Se substituting for N (site 5 of 5) in HfZr3N4 (P-1) (1 in 16) was studied in SevenNet-l3i5 (machine-learned potential), where its substitution energy equals 3.37 eV.

Pb substituting for Ga (site 3 of 3) in Mg2ScGa3O8 (Cm) (1 in 6) was studied in PET-OMat-S (machine-learned potential), where its substitution energy equals 4.30 eV.

Within PBEsol+D3(BJ), a sulfur-for-chlorine substitution (S_Cl) in zincblende CuCl (F-43m) (1 of 16 replaced) (remark: doubtful: it includes the strain energy of another functional's geometry) is found to have a substitution energy of 0.31 eV.

A phosphorus-for-carbon substitution (P_C) in Zr2AlC MAX phase (P63/mmc) (1 of 8 replaced) was studied in DFT (PBEsol) (remark: doubtful), where its substitution energy equals 0.05 eV.

Within PBE+D4, an antimony-for-tellurium substitution (Sb_Te) (next to 2 Cd and 2 Hg) in CdHgSTe (P2) (1 of 6 replaced) (remark: doubtful: it includes the strain energy of another functional's geometry) is found to have a substitution energy of 0.93 eV.

Within PET-OMAD-S (machine-learned potential), a tin-for-aluminum substitution (Sn_Al) in Ga2AlAsSb2 (P3m1) (1 of 4 replaced) is found to have a substitution energy of 0.55 eV.

A lead-for-platinum substitution (Pb_Pt) in Mo6IrPt (Pm-3) (1 of 4 replaced) was studied in DFT (PBE), where its substitution energy equals 2.37 eV.

A hafnium-for-titanium substitution (Hf_Ti) in ordered Zr0.5Ti0.5Si2 (Amm2) (1 of 5 replaced) was studied in r2SCAN meta-GGA, where its substitution energy equals 0.03 eV.

Cl substituting for S (site 2 of 2) in Hf2SSeTe2 (Cm) (1 in 4) was studied in MACE-MPA-0 (machine-learned potential) (remark: doubtful: it includes the strain energy of another functional's geometry), where its substitution energy equals -0.12 eV.

An aluminum-for-silicon substitution (Al_Si) (next to 1 Pd, 3 Pt and 5 Ti) in Ti2PtPdSi2 (Pmn21) (1 of 8 replaced) was studied in PET-OMat-S+D3(BJ) (machine-learned potential), where its substitution energy equals 0.78 eV.

Within PBE+D3(BJ), an antimony-for-tellurium substitution (Sb_Te) in Hf2SSe2Te (P3m1) (1 of 4 replaced) is found to have a substitution energy of 1.24 eV.

A bismuth-for-germanium substitution (Bi_Ge) (site 1 of 2) in SnGe2SiO8 (Cmm2) (1 of 4 replaced) was studied in WC (remark: doubtful: it includes the strain energy of another functional's geometry), where its substitution energy equals 3.88 eV.